- (001)-oriented ordered Hg₀.₇₅Zn₀.₂₅Te surface (I4̄2m): r2SCAN surface energy 0.2 J/m2
- PdV2O6 (C2/c), (021) surface: r2SCAN+U+rVV10 surface energy 0.6 J/m2
- (112̄1)-oriented PrPd₃Zn₂ surface (P6/mmm): r2SCAN surface energy 1.3 J/m2
- alpha-WB (I41/amd), (110) surface: PBEsol surface energy 2.8 J/m2
- (112̄3)-oriented CuSiAsTe surface (R3m): r2SCAN+rVV10 (remark: perhaps lowered by a distortion) surface energy 0.5 J/m2
- wurtzite-derived Mg2SbN3 (Cmc21), (010) surface: r2SCAN surface energy 1.5 J/m2
- (0001)-oriented ScNbNi₂Sn₂ surface (R3m), no spin: r2SCAN (remark: may be polar) surface energy 1.6 J/m2
- (010)-oriented ZrAu₄ surface (Pnma): r2SCAN surface energy 1.1 J/m2
- (001)-oriented scheelite zirconium germanate surface: r2SCAN+rVV10 surface energy 1.4 J/m2
- (0001)-oriented InSb₂Se₄ surface (R3̄m): r2SCAN+rVV10 surface energy 0.2 J/m2
- (001)-oriented Er₃CuGe₃ surface (C2/m): r2SCAN surface energy 1.2 J/m2
- (100)-oriented ThPt₂Si₂ surface (P4/nmm): r2SCAN surface energy 1.5 J/m2
- (011̄5)-oriented LiMoN₂ surface (R3m): r2SCAN surface energy 1.0 J/m2
- (101)-oriented kesterite-type Ag₂ZnGeS₄ surface: r2SCAN surface energy 0.4 J/m2
- Pt5HgP (P4/mmm), (001) surface: r2SCAN surface energy 1.3 J/m2
- (210)-oriented HoRhO₃ perovskite surface: r2SCAN surface energy 2.1 J/m2